Computed values

According to r²SCAN+U, trigonal PdMnF₆ (P3̄1c) has an enthalpy of formation of -2.09 eV per atom.
According to r2SCAN, rhombohedral WCrCsN₄ (R3̄m) has an enthalpy of formation of -0.48 eV per atom.
According to HSEsol, tetragonal PdCs₂Cl₄ (P4/mmm) has an enthalpy of formation of -1.60 eV per atom.
According to r2SCAN, hexagonal CaLi₂C (P6/mmm) has an enthalpy of formation of 0.31 eV per atom.
At the r²SCAN+rVV10 level, tetragonal CuMn₂CsAs₂ (P4/nmm) shows an enthalpy of formation of -0.43 eV per atom.
At the r2SCAN level, Ti6ZnGe (Fm-3m) shows an enthalpy of formation of -0.29 eV per atom.
At the PBE level, LuPtAuIn (F-43m) shows an enthalpy of formation of -0.77 eV per atom.
At the r2SCAN level, Mn6Zn2CN (P4/mmm) shows an enthalpy of formation of -0.25 eV per atom.
At the r2SCAN level, ErMo2GaAl3 (Fmm2) shows an enthalpy of formation of -0.43 eV per atom.
According to r2SCAN, triclinic LiCoPO₄F (P1̄) has an enthalpy of formation of -2.19 eV per atom.
According to r2SCAN, TlAlF4 (P2/c) has an enthalpy of formation of -3.19 eV per atom.
According to r²SCAN+rVV10, monoclinic SnAu₂HgSe₄ (Pc) has an enthalpy of formation of -0.18 eV per atom.
According to r2SCAN, hexagonal InN (P6₃/mmc) has an enthalpy of formation of 0.26 eV per atom. Measurements on InN (P63mc) find a formation enthalpy of -4.8 kcal/mol (298 K).
At the r²SCAN+rVV10 level, rhombohedral He₂NiO₂ (R3̄m) shows an enthalpy of formation of -0.53 eV per atom.
According to r²SCAN+rVV10, K3AlF6 (Fm-3m) has an enthalpy of formation of -3.46 eV per atom. Measurements on K3AlF6 (I41/a) find a formation enthalpy of -3358.1 kJ/mol.
According to HSEsol, trigonal MgCu₂Se₂ (P3̄m1) has an enthalpy of formation of -0.70 eV per atom.